Computed values

## ordered HgS₀.₂₅Se₀.₇₅ (space group Pm, No. 6)
GGA-PBEsol results
average distance from the Hg site to its 4 nearest neighbors: 2.635 Å